Computed values

r2SCAN predicts that an O atom (bonded to 4 Zn; 3.01 Å from the defect) at an O vacancy holding one H (charge +1; as H on metal; the missing O was bonded to 1 In and 3 Zn; nearest metals Zn at 1.8 Å, In at 2.1 Å, Zn at 2.5 Å, Zn at 2.6 Å and Zn at 2.9 Å) in amorphous indium-zinc oxide (1:3 In:Zn) (remark: not checked against measurements; a learned potential made the glass; without the cell's charged background, about 0.2 eV higher per unit of positive charge; with the core hole its sign may differ) has an initial-state O 1s binding-energy shift (relative to its element's mean in the defect-free film) of 0.58 eV and an initial-state O 1s binding-energy shift (relative to the same atom without the defect) of 0.08 eV.

r2SCAN gives an O atom (neighbours Ga at 1.87 Å (which has 4 O), Ga at 1.88 Å (2 O), Zn at 1.93 Å (4 O); 2.73 Å from the defect) at an O vacancy holding one H (charge -1; as H on metal; the missing O was bonded to 2 Ga and 2 Zn; nearest metals Ga at 1.1 Å, Ga at 1.7 Å, Zn at 2.3 Å, Zn at 2.4 Å and Zn at 3.5 Å) in amorphous gallium-zinc oxide (1:1 Ga:Zn) (remark: not checked against measurements; a learned potential made the glass; metals trap two of the electrons; without the cell's charged background, about 0.2 eV higher per unit of positive charge; with the core hole its sign may differ) an initial-state O 1s binding-energy shift (relative to its element's mean in the defect-free film) of -0.04 eV and an initial-state O 1s binding-energy shift (relative to the same atom without the defect) of 0.42 eV.

r2SCAN predicts that an O atom (neighbours Ga at 1.93 Å (which has 5 O), Ga at 2.04 Å (5 O), In at 2.28 Å (6 O), In at 2.32 Å (6 O)) in amorphous indium-gallium oxide (1:2 In:Ga) (quenched structure 4, no defects) (remark: not checked against measurements; a learned potential made the glass) has an initial-state O 1s binding-energy shift (relative to its element's mean in the defect-free film) of 0.60 eV.

r2SCAN gives an O atom (bonded to 4 In; 3.93 Å from the defect) at an O vacancy with one H 4.6 Å away (charge -1; as H on metal; the missing O was bonded to 3 In and 1 Zn; the metals nearest to the vacant site are In at 1.7 Å, In at 2.3 Å, In at 2.5 Å, In at 2.5 Å and Zn at 3.5 Å) in amorphous indium-zinc oxide (1:1 In:Zn) (remark: not checked against measurements; a learned potential made the glass; it may ionize in a larger cell; metals trap two of the electrons, and in HSE06 such forms are almost never as stable as charge +1; without the cell's charged background, about 0.2 eV higher per unit of positive charge; with the core hole its sign may differ) an initial-state O 1s binding-energy shift (relative to its element's mean in the defect-free film) of -0.26 eV and an initial-state O 1s binding-energy shift (relative to the same atom without the defect) of -0.10 eV.

r2SCAN predicts that an O atom (bonded to 3 In and 1 Ga; 3.71 Å from the defect) at interstitial H (charge +1; as a hydroxyl; nearest metals Ga at 2.3 Å, Zn at 2.5 Å, In at 2.6 Å, Ga at 3.0 Å and In at 3.2 Å) in amorphous In-Ga-Zn oxide (In:Ga:Zn = 2:3:1) (remark: not checked against measurements; a learned potential made the glass; without the cell's charged background, about 0.2 eV higher per unit of positive charge; with the core hole its sign may differ) has an initial-state O 1s binding-energy shift (relative to its element's mean in the defect-free film) of 0.33 eV and an initial-state O 1s binding-energy shift (relative to the same atom without the defect) of 0.04 eV.

r2SCAN gives an O atom (bonded to 2 In, 1 Ga and 1 Zn; 3.12 Å from the defect) at interstitial H (charge -1; as a hydroxyl; nearest metals Zn at 2.4 Å, Zn at 2.6 Å, Ga at 2.7 Å, In at 2.7 Å and In at 3.0 Å) in amorphous 3:2:1 indium-gallium-zinc oxide (remark: not checked against measurements; a learned potential made the glass; metals trap two of the electrons, and in HSE06 such forms are almost never as stable as charge +1; includes a lasting rearrangement of the glass; without the cell's charged background, about 0.2 eV higher per unit of positive charge; with the core hole its sign may differ) an initial-state O 1s binding-energy shift (relative to its element's mean in the defect-free film) of 0.53 eV and an initial-state O 1s binding-energy shift (relative to the same atom without the defect) of -0.01 eV.

r2SCAN predicts that an O atom (bonded to 3 In; 2.55 Å from the defect) at an O vacancy with one H 3.6 Å away (charge -1; as H on metal; the missing O was bonded to 3 In and 1 Ga; the metals nearest to the vacant site are Ga at 1.3 Å, In at 1.7 Å, In at 2.6 Å, In at 2.6 Å and In at 3.7 Å) in amorphous indium-gallium oxide (3:1 In:Ga) (remark: not checked against measurements; a learned potential made the glass; metals trap two of the electrons, and in HSE06 such forms are almost never as stable as charge +1; without the cell's charged background, about 0.2 eV higher per unit of positive charge; with the core hole its sign may differ) has an initial-state O 1s binding-energy shift (relative to its element's mean in the defect-free film) of 0.14 eV and an initial-state O 1s binding-energy shift (relative to the same atom without the defect) of 0.25 eV.

r2SCAN gives an O atom (bonded to 2 In and 1 Ga; 3.14 Å from the defect) at an O vacancy with one H 3.7 Å away (charge -1; as H on metal; the missing O was bonded to 1 In, 1 Ga and 2 Zn; the metals nearest to the vacant site are Zn at 1.6 Å, In at 2.0 Å, In at 2.2 Å, Zn at 2.3 Å and Ga at 3.0 Å) in amorphous 4:2:3 indium-gallium-zinc oxide (remark: not checked against measurements; a learned potential made the glass; it may ionize in a larger cell; metals trap two of the electrons, and in HSE06 such forms are almost never as stable as charge +1; without the cell's charged background, about 0.2 eV higher per unit of positive charge; with the core hole its sign may differ) an initial-state O 1s binding-energy shift (relative to its element's mean in the defect-free film) of -0.27 eV and an initial-state O 1s binding-energy shift (relative to the same atom without the defect) of 0.10 eV.

r2SCAN gives an O atom (bonded to 3 Ga and 1 Zn; 3.70 Å from the defect) at interstitial H (charge -1; as H on metal; nearest metals Ga at 1.5 Å, Ga at 2.4 Å, Ga at 2.6 Å, Ga at 3.0 Å and Ga at 3.1 Å) in amorphous gallium-zinc oxide (5:1 Ga:Zn) (remark: not checked against measurements; a learned potential made the glass; usually not the lowest form at this charge; without the cell's charged background, about 0.2 eV higher per unit of positive charge; with the core hole its sign may differ) an initial-state O 1s binding-energy shift (relative to its element's mean in the defect-free film) of 0.07 eV and an initial-state O 1s binding-energy shift (relative to the same atom without the defect) of -0.09 eV.

r2SCAN predicts that an O atom (bonded to 1 In, 1 Ga and 1 Zn; 3.41 Å from the defect) at an O vacancy with one H 2.2 Å away (charge -1; as H on metal; the missing O was bonded to 1 In and 3 Zn; the metals nearest to the vacant site are Zn at 1.5 Å, In at 1.9 Å, Zn at 2.4 Å, Zn at 2.5 Å and Zn at 3.7 Å) in amorphous 2:1:2 indium-gallium-zinc oxide (remark: not checked against measurements; a learned potential made the glass; metals trap two of the electrons, and in HSE06 such forms are almost never as stable as charge +1; without the cell's charged background, about 0.2 eV higher per unit of positive charge; with the core hole its sign may differ) has an initial-state O 1s binding-energy shift (relative to its element's mean in the defect-free film) of 0.02 eV and an initial-state O 1s binding-energy shift (relative to the same atom without the defect) of 0.12 eV.

r2SCAN predicts that an O atom (bonded to 4 In; to 4 In and 1 Ga without the defect; 2.89 Å from the defect) at an O vacancy (charge 0; the missing O was bonded to 1 In and 2 Ga; nearest metals Ga at 1.7 Å, Ga at 2.0 Å, In at 2.4 Å, In at 2.9 Å and Ga at 3.7 Å) in amorphous indium-gallium oxide (2:1 In:Ga) (remark: not checked against measurements; a learned potential made the glass; it may ionize in a larger cell; with the core hole its sign may differ) has an initial-state O 1s binding-energy shift (relative to its element's mean in the defect-free film) of -0.34 eV and an initial-state O 1s binding-energy shift (relative to the same atom without the defect) of 0.09 eV.

r2SCAN predicts that an O atom (bonded to 3 Ga; 3.04 Å from the defect) at an O vacancy (charge 0; the missing O was bonded to 3 Ga; nearest metals Ga at 1.4 Å, Ga at 1.7 Å, Ga at 2.3 Å, Ga at 3.0 Å and Ga at 3.6 Å) in amorphous Ga2O3 (remark: not checked against measurements; a learned potential made the glass; with the core hole its sign may differ) has an initial-state O 1s binding-energy shift (relative to its element's mean in the defect-free film) of 0.54 eV and an initial-state O 1s binding-energy shift (relative to the same atom without the defect) of 0.22 eV.